DFT results

SevenNet-l3i5 (machine-learned potential) run on Fe₂Mn [P3̄m1], (0001) surface, film thickness 9.7 Å finished: E_surf = 2.15 J/m2
PBE+D3(BJ) run on AlGaTe₂ [P3m1] finished: bulk modulus B = 26 GPa
PBEsol+D3(BJ) run on Ga2SeS [R3m] finished: theoretical direct band gap = 0.895 eV
DFT (PBE) run on TaAs₂ [C2/m] finished: cell volume per atom = 18.3 Å³/atom
r2SCAN meta-GGA run on VTiGe₂Si₂ [F222], neutral vacancy on the vanadium sublattice (v_V), 36-atom simulation cell finished: average nearest-neighbor outward relaxation at the defect site = -0.036 Å, largest displacement of a host atom = 0.134 Å
r2SCAN meta-GGA run on Mg₄SiGe [P4/mmm], (101) surface, film thickness 3.6 Å finished: CBM depth below vacuum = 2.54 eV
DFT (PBEsol) run on GaIn₂Sb₃ [Imm2] (remark: without LO-TO splitting) finished: top zone-centre optical mode = 204 cm-1
DFT (PBE) run on SnTi₂HfO₈ [P3m1] finished: theoretical E_g = 3.69 eV
r2SCAN meta-GGA run on Si₃C₂Ge [I4̄m2], (100) surface, film thickness 6.6 Å finished: theoretical E_g = 0.00 eV
DFT (PBE) run on CrZrHfN₃ [P3m1], Al-for-Cr substitution (Al_Cr), 1 out of 6 finished: density of states N(E) averaged over approximately E_F ± 0.4 eV = 0.301 states/eV per atom, electron spin polarization in an energy window around E_F = -1.91 %, maximum spin magnetic moment on a single atom = 1.936 μB
DFT (PBE) run on ZnMg₄O₅ [C2/m] finished: electron effective mass m* = 0.33 m_0
SevenNet-0+D3(BJ) (machine-learned potential) run on ZrGeO₄ [Cmmm], (010) surface, film thickness 10.1 Å finished: E_surf = 1.38 J/m2
DFT (PBEsol) run on Sn₂PbO₃ [P2₁/m], (010) surface, film thickness 3.9 Å finished: average nearest-neighbor distance ⟨d_NN⟩ = 2.123 Å, slab thickness between the outermost nuclei = 2.044 Å, minimum interatomic distance = 2.079 Å
DFT (PBEsol) run on Ni₂Ge [P6₃/mmc], (112̄0) surface, film thickness 7.9 Å finished: E_surf = 1.53 J/m2
DFT-LDA run on L10 GaMn, (110) surface, film thickness 11.3 Å finished: density of states N(E) averaged over approximately E_F ± 0.2 eV = 0.641 states/eV per atom, electron spin polarization in an energy window around E_F = -1.10 %, maximum spin magnetic moment on a single atom = 2.510 μB
DFT (PBEsol) run on ZnS, slab model of the (110) surface, ~10 Å thick, outermost S replaced by Se finished: ionisation energy = 5.67 eV
r²SCAN+D3(BJ) run on InTe [P-6m2], sheet, 1 layer finished: ionisation energy = 5.67 eV
HSE06 hybrid DFT run on AlGaNP [P3m1], (112̄0) surface, film thickness 7.0 Å finished: theoretical direct band gap = 2.289 eV
DFT-LDA run on Al₂Ga₂N₃P [Pmm2], neutral vacancy on the Al sublattice (V_Al) (next to 2 N), 32-atom simulation cell finished: largest displacement of a host atom = 0.503 Å
r2SCAN meta-GGA run on HfO₂, slab model of the (001) surface, ~10 Å thick, outermost O replaced by Se finished: CBM depth below vacuum = 4.28 eV
DFT (PBE) run on antifluorite Rh₂P, (111) surface, film thickness 12.7 Å finished: density of states N(E) averaged over approximately E_F ± 0.2 eV = 0.462 states/eV per atom
rev-vdW-DF2 run on YGe₂SbTe₅ [P3m1] finished: formation enthalpy = -0.47 eV per atom
DFT (PBEsol) run on Hg₃Cd₃STe₅ [Cm], Cu-for-Hg substitution (Cu_Hg) (site 1 of 3), 1 out of 9 finished: unit cell dimension a = 16.68 Å, unit cell dimension b = 4.471 Å, c-axis length = 10.71 Å, average distance from the dopant site to its 4 nearest neighbors = 2.506 Å, relative variation of the volume per atom = -2.262 %
DFT-LDA run on wurtzite AlAs [P6₃mc], (101̄0) surface, film thickness 17.4 Å finished: CBM depth below vacuum = 3.87 eV [expt.: AlAs (F-43m): electron affinity 3.56 eV]
DFT-LDA run on Cd₃Br₂Cl₄ [P1̄] finished: electron effective mass m* = 0.29 m_0
DFT (PBE) run on LiBiI4 [Imma] finished: electron effective mass m* = 0.40 m_0
PBE+D3(BJ) run on Mo₃NbSe₈ [Pmm2], S-for-Se substitution (S_Se) (site 3 of 4), 1 out of 16 finished: ΔE_sub = -0.43 eV
r2SCAN meta-GGA run on Na4SnO4 [P-1], neutral Cu interstitial, 36-atom cell, from the pure elements (remark: doubtful: it includes the strain energy of another functional's geometry) finished: formation enthalpy = 2.71 eV
DFT-LDA run on WSiGe [Cmmm] finished: theoretical E_g = 0.00 eV
r2SCAN meta-GGA run on HfNi2Si2 [I4/mmm], (100) surface, 7.4 Å film finished: density of states N(E) averaged over approximately E_F ± 0.2 eV = 0.763 states/eV per atom
PBE+D3(BJ) run on 2H-TaS₂, N-for-S substitution (N_S), 1 out of 16 finished: ΔE_sub = 1.52 eV
PBEsol+D3 run on CuPt-ordered Ga₂PAs, (112̄0) surface, film thickness 8.0 Å finished: ionisation energy = 5.15 eV